First-principles data

Within rev-vdW-DF2//r2SCAN+rVV10, the reaction SiH2Cl2 → SiH2Cl* + Cl* (dissociative adsorption) on clean (100) surface of Cu (surface supercell of 1.01 nm²) (remark: not checked against measurements) is found to have an energy of adsorption before reaction, with negative values for bound states of -0.55 eV, an overall reaction energy, from the separated reactants to the product of -1.07 eV and an energy of reaction from isolated reactants to product, at the best site identified of -1.28 eV.

Within DFT-PBEsol, randomly placed Al vacancies in CoAl in Pm-3m (11.8 per 100 lattice sites, or 24% of the Al sites, begun with parallel moments) (remark: not fully relaxed) is found to have an rms displacement u_rms of atoms from their lattice sites of 0.26 Å and a largest principal lattice strain in any cell vs. the perfect crystal at the same volume (±2 points) of 0.9 %.

Sr on La's site next to a vacancy of O in hexagonal La2O3 in P-3m1 (in its lowest form at each charge) was studied in DD-r2SCAN (remark: not checked against measurements), where its relaxation volume for q = -1, EF at the VBM equals 9.2 Å^3, its relaxation volume for q = -1, EF at the CBM equals 8.7 Å^3, its sensitivity of the defect formation energy to biaxial tensile strain in the (001) plane, charge state -1, electron chemical potential at the VBM equals -99 meV/%, its strain derivative of the defect formation energy for uniaxial stress along [100] (tensile strain positive), charge state -1, EF at the VBM, minimum over defect orientations equals -28 meV/% and its upper limit over orientations of the formation energy vs. tensile strain slope, uniaxial stress along [100], charge -1, Fermi energy at the valence band edge equals -14 meV/%.

the F⁻/NH4⁺-driven aqueous cleavage of the Si-O bond in the SiO_xN_y model cluster Si(NH2)2(OH)-OSiH3 (3 extra explicit H2O, [preassociated etchant] = 1 M, associative mechanism) was studied in ωB97M-V/C-PCM//B3LYP-D4 (remark: this method missed its lab check; probably overstates the barrier, as another protonated group would leave first), where its free energy of activation ΔG_act (25 °C, max. rise from reactants or any prior minimum, even off-path) equals 76.3 kJ/mol and its per-bond log10 TST rate (rate in s⁻¹) for 1 M preassociated etchant at T = 25 °C equals -0.6.

Within DFT-HSE06, Ti_B in BN in F-43m (charge -1, spin 1, about Td symmetry, nucleus: Ti with 4 N at 1.89 Å, part of the defect and with the most spin) (remark: not checked against measurements) is found to have a quadrupole coupling constant eQV_zz/h for titanium-47 of 0.00 MHz.

Within optB88-vdW on rev-vdW-DF2 geometries, an ordered monolayer of the thiol C7H8S (R-SH → RS* + H*, R = benzyl, H* on a surface anion) on bare GaN(10-10) surface (grafting density 2.43 molecules/nm², 2 per simulation cell) (remark: this kind of calculation missed its lab check; such changes were mostly too negative) is found to have a work function change upon coating (vacuum level shift, no band bending) of -0.35 eV.

AlN:Be,Hf (12.5 and 12.5 cat%, respectively), layered hexagonal structure with the layers fixed flat (unstressed, disorder represented by a single Al36Be6Hf6N48 quasirandom cell) was studied in DFT-PBEsol (remark: not checked against measurements), where its energy difference from the wurtzite phase, E − E_wurtzite equals 135.4 meV per formula unit.

A Ga atom (bonded to 4 O; 3.30 Å from the defect) at interstitial H (charge -1; as a hydroxyl; nearest metals Ga at 2.4 Å, Zn at 2.5 Å, Zn at 2.7 Å, Ga at 3.2 Å and Ga at 3.2 Å) in amorphous Ga-Zn-O with Ga:Zn = 2:1 was studied in DFT-r2SCAN (remark: not checked against measurements; a learned potential made the glass; metals trap two of the electrons; without the cell's charged background, about 0.2 eV higher per unit of positive charge; with the core hole its sign may differ), where its Ga 1s BE shift (initial state only) vs. mean Ga BE of the defect-free film equals -0.12 eV and its initial-state ΔBE(Ga 1s) vs. the same atom without the defect equals -0.36 eV.

an individual germanium atom on otherwise adsorbate-free NiSi(010) (Pnma indexing, smallest lattice constant b) was studied in transition-state theory on RPBE with r2SCAN+rVV10's prefactor (remark: the same calculation in r2SCAN+rVV10 missed its lab check on barriers; probably depends on the cell's size; the thin slab distorts; the surface is metastable, as it has a lower form), where its adatom hop rate per path along the easy diffusion direction at 25 °C equals 2.5 s⁻¹, its adatom hop rate per path along the easy diffusion direction at 100 °C equals 680 s⁻¹, its adatom hop rate per path along the easy diffusion direction at 250 °C equals 410000 s⁻¹ and its adatom hop rate per path along the easy diffusion direction at 400 °C equals 1.4e+07 s⁻¹.

Mo diffusion along the Σ5 (210)[001] symmetric tilt grain boundary in fcc Ir was studied in DFT-r2SCAN (remark: this method missed its lab check), where its Mo_Ir–V_Ir pair migration barrier along [001] equals 1.67 eV, its Mo_Ir–V_Ir pair migration barrier along [1-20] equals 2.04 eV, its Mo interstitial(cy) migration barrier along [001] equals 1.49 eV and its Mo interstitial(cy) migration barrier along [1-20] equals 1.82 eV.

Within DFT-HSE06, interstitial H near the interface of nitrided SiO2 on Si(110) (depth 0.5 Å in amorphous SiO2 measured from interface 1, 1 N bonds in the +1 charge state, 1 Si bonds in the -1 charge state, EF at VBM(Si), chemical potential from isolated H2) (remark: one site in one model; the H stays a proton, with its electrons on the stack's own atoms; not checked against measurements) is found to have a formation energy (q = 0) of 1.20 eV.

Within r2SCAN+rVV10, a C atom (bonded to 3 H and C; one of 6 alike) of intact adsorbed Ga(iPr)3 on α-cristobalite SiO2(101) with 4.9 single silanols per nm² (coverage 0.61 per nm²) is found to have a length of the shortest carbon–hydrogen bond of 1.09 Å, a longest C-H bond distance of 1.10 Å, a d(C–C) of 1.53 Å and a height above the topmost non-hydrogen atom of the adsorbate-free surface of 1.3 Å.